Computed values

| Formula | Symmetry | Case | Theory | Remark | Result | experiment |
|---|---|---|---|---|---|---|
| Ag₂SnAsSe₄ | P1, no. 1 | neutral Se interstitial, supercell of 32 atoms | r2SCAN | doubtful: the cells may differ in a second way, such as a distortion that only some of them made, so their differences needn't come from the stated change | density of states within about 0.4 eV of the Fermi level 0.268 states/eV per atom | - |
| 6H-BaTiO₃ | - | Ru-on-Ti substitution (site 1 of 2), substituted fraction x = 1/6 | HSE06 | - | net spin moment of the cell 2 μB; largest spin moment on one atom 1.494 μB | - |
| Ir₂P₃N | P2₁, no. 4 | - | SevenNet-l3i5 (machine-learned potential) | doubtful: it relaxed to a cell whose proportions differ from the given one's by over 8% | shear modulus (Hill average) 56.64 GPa; Young's modulus (Hill average) 151.8 GPa; highest zone-centre vibration of the computed cell 841.0 cm⁻¹; energy of mixing from IrN2 and IrP2 in the P21/c structure 126.5 meV/atom; Poisson's ratio (Hill average) 0.340; longitudinal speed of sound in a polycrystal 4.989 km/s | - |
| (100)-oriented InGaAl₃P₅ surface | Imm2, no. 44 | thickness t = 5.9 Å | r2SCAN | - | surface energy 1.00 J/m2 | - |
| K2NiF4-type Ba₂ZrO₄ | - | As-on-O substitution (next to 2 Zr), substituted fraction x = 1/20 | PBEsol | - | net spin moment of the cell 1 μB; largest spin moment on one atom 0.414 μB | - |
| Ru₉Ir₅ | P3m1, no. 156 | - | HSE12s | - | density of states within about 0.4 eV of the Fermi level 0.684 states/eV per atom | - |
| NaAg₂SbBr₆ | R3, no. 146 | neutral Ag interstitial, supercell of 30 atoms | r2SCAN | - | largest shift of a host atom 0.693 Å | - |
| Y₂SSe₂ | Immm, no. 71 | neutral S antisite on the Se site, 35-atom cell, μ_i = μ_i(pure element) | r2SCAN | - | formation energy -0.36 eV | - |
| ilmenite-type ZnTiO3 | R-3 | - | HISS | - | computed widest gap near the Fermi level 5.679 eV; computed gap between filled and empty levels 5.679 eV | band gap = 3.1 eV |
| NiPS | P2₁/c, no. 14 | - | PBEsol+DMFT | - | largest lasting moment of a d shell in the paramagnet 0.146 μB; largest instantaneous moment of a d shell 1.062 μB; mass enhancement of the quasiparticles 1.245 | - |
| PtS | P4₂/m, no. 84 | Na-on-Pt substitution (site 1 of 3), substituted fraction x = 1/16 | PET-OMat-S (machine-learned potential) | - | substitution energy 0.12 eV | - |
| Eu₃GaO₆ | Cmc2₁, no. 36 | neutral Xe interstitial, 40-atom cell, μ_i = μ_i(pure element) | PBEsol | - | formation energy 7.65 eV | - |